Simulation summary

compound & space group & case & theory & remark & calculated band gap [eV] \\
\hline
CoGa$_{2}$ & Cmcm, #63 & (001) surface, d$_{slab}$ = 22.4 Å & DFT-HSE06 & - & 0.00 \\
Ba$_{5}$Ca & P4/mmm, #123 & (110) surface, d$_{slab}$ = 10.3 Å & vdW-DF-cx & - & 0.00 \\
MgCd$_{2}$STe$_{2}$ & P3m1, #156 & (11$\bar{2}$0) surface, d$_{slab}$ = 8.8 Å & DFT-HSE06 & - & 2.51 \\
MgSc6Sn & P-6m2 & - & rSCAN & - & 0.00 \\
SnPt$_{3}$S$_{2}$Se$_{6}$ & Pm, #6 & nanosheet, 2L & DFT (LDA) & - & 0.69 \\
ThCuAsO & P4/nmm & (100) surface, 3.9 Å film & DFT-HSE06 & - & 0.42 \\
SrCaSn & F$\bar{4}$3m, #216 & (110) surface, d$_{slab}$ = 13.6 Å & DFT-HSE06 & - & 0.68 \\
Ga$_{2}$V$_{2}$O$_{7}$ & C2/m, #12 & (110) surface, d$_{slab}$ = 14.6 Å & HISS & - & 1.33 \\
LaPdAuAg & R3m, #160 & (11$\bar{2}$0) surface, d$_{slab}$ = 6.9 Å & DFT-HSE06 & - & 0.00 \\
CoNiAs & F$\bar{4}$3m, #216 & (110) surface, d$_{slab}$ = 7.6 Å & DFT-HSE06 & - & 0.00 \\
Fe5As & Cmmm & (010) surface, 11.8 Å film & DFT-HSE06 & - & 0.00 \\
Ti4MnCo & P2/m & - & DFT (LDA) & - & 0.00 \\
GdS$_{2}$ & P2$_{1}$/c, #14 & - & HISS & - & 0.92 \\
rutile WO$_{2}$ & - & (101) surface, d$_{slab}$ = 4.7 Å & DFT-HSE06 & doubtful & 0.54 \\
Sc$_{6}$SiTe$_{5}$ & C2/m, #12 & - & DFT-r2SCAN & - & 0.00 \\
Hg$_{4}$Pd$_{5}$ & I4/mmm, #139 & - & DFT-r2SCAN & - & 0.00 \\
Co$_{2}$PtNi$_{2}$ & C2/m, #12 & (001) surface, d$_{slab}$ = 8.1 Å & HSEsol & - & 0.00 \\
Mn$_{2}$ZrGe$_{2}$ & I4/mmm, #139 & (100) surface, d$_{slab}$ = 5.6 Å & DFT (LDA) & - & 0.00 \\
ThCr2Si2-type RbCo$_{2}$Se$_{2}$ & I4/mmm, #139 & (101) surface, d$_{slab}$ = 11.0 Å & HSE03 & doubtful & 0.57 \\
MgScAu$_{2}$ & P6$_{3}$/mmc, #194 & (11$\bar{2}$0) surface, d$_{slab}$ = 11.3 Å & HSEsol & - & 0.00 \\
Pt2NiCu9 & P-3m1 & - & DFT-r2SCAN & - & 0.00 \\
InBiO$_{2}$ & P6$_{3}$/mmc, #194 & (10$\bar{1}$0) surface, d$_{slab}$ = 5.8 Å & DFT-HSE06 & - & 0.00 \\
BaAuZn$_{2}$Ga & Fmm2, #42 & - & DFT-HSE06 & - & 0.00 \\
SrIrSiGe$_{2}$ & Fmm2, #42 & - & DFT-PBEsol & - & 0.00 \\